DFT results

Q: What does DFT (PBEsol) give for the (100) face of PtNa₂S₂ in Cmc2₁ (t_film = 3.6 Å)?
A: The ionization potential (IP) is 4.0 eV.

Q: What does mBEEF give for PtTa₃ in Pm-3n?
A: The V/N is 17 Å³ per atom.

Task: estimate the hybrid DFT (HSE06) result for the (10-10) face of Ga₄Sc₃Ge₂ in P-62m (t_film = 11.9 Å).
Answer: computed band-gap energy 0.0 eV

Q: What does DFT (r2SCAN) give for the (10-10) face of AlHf₂C MAX phase in P6₃/mmc (t_film = 5.6 Å)?
A: The work function Φ is 4.3 eV.

Q: What does DFT (r2SCAN) give for a neutral C vacancy (next to 6 Nb) in Nb5WC2N4 in P3m1 (48-atom cell, from the pure elements)?
A: The defect formation enthalpy ΔHf is 2.1 eV.

Q: What does DFT (r2SCAN) give for Ti_V in L21 GaNi₂V (1 out of 8)?
A: The density of states within about 0.4 eV of the Fermi energy is 0.850 states/eV per atom.

Q: What does hybrid DFT (HSE06) give for Te_P in Hg₂GeSiP₄ in I-4 (1 out of 20) (remark: doubtful)?
A: The ΔE_sub is 1.4 eV.

Task: estimate the r²SCAN+rVV10 result for the (11-20) face of CuCo in R-3m (t_film = 5.0 Å).
Answer: density of states within about 0.2 eV of the Fermi energy 0.627 states/eV per atom and largest on-site spin moment 2.094 Bohr magnetons

Q: What does DFT (PBEsol) give for a (010) slab of MoW₂Ta (~11 Å thick, indexed on the ordered crystal's axes, outermost Mo replaced by Nb)?
A: The work function Φ is 4.8 eV.

Q: What does DFT (PBEsol) give for PdCu19 in P4/mmm?
A: The density of states within about 0.4 eV of the Fermi energy is 0.310 states/eV per atom, the shear modulus (VRH average) is 61.89 GPa, the isotropic Young's modulus in the Voigt–Reuss–Hill (VRH) scheme is 165.7 GPa, the elastic tensor component C11 is 215.8 GPa, the elastic tensor component C12 is 142.8 GPa and the elastic tensor component C13 is 152.5 GPa.

Q: What does hybrid DFT (HSE06) give for the (110) face of Al₅CuNi₃Ir in P4mm (t_film = 6.2 Å)?
A: The computed band-gap energy is 0.0 eV.

Task: estimate the hybrid DFT (HSE06) result for the (010) surface of MgCdHgTe3 in Cm (9.2 Å film).
Answer: ionization potential (IP) 5.8 eV

Task: estimate the DFT (r2SCAN) result for Ga_Sn in Sn₂IrZr₆ in P-62m (1 out of 6).
Answer: density of states within about 0.4 eV of the Fermi energy 0.934 states/eV per atom

Task: estimate the DFT (r2SCAN) result for a (10-11) slab of Pt₄Co (~7 Å slab cut parallel to {733} of the cubic parent structure, with Ir occupying the outermost Pt sites).
Answer: density of states within about 0.2 eV of the Fermi energy 1.125 states/eV per atom, spin polarization near the Fermi level -20.33 % and largest on-site spin moment 2.165 Bohr magnetons

Task: estimate the DFT (LDA) result for Ga_In in TiAl3-type InPd₃ (1 out of 8) (remark: doubtful: it includes the strain energy of another functional's geometry).
Answer: ΔE_sub 0.0 eV

Q: What does DFT (r2SCAN) give for Cu₂Yb in P6₃/mmc (remark: doubtful: the average over energy may be far from the value at the Fermi level itself, and can even change the other way)?
A: The density of states within about 0.4 eV of the Fermi energy is 2.757 states/eV per atom.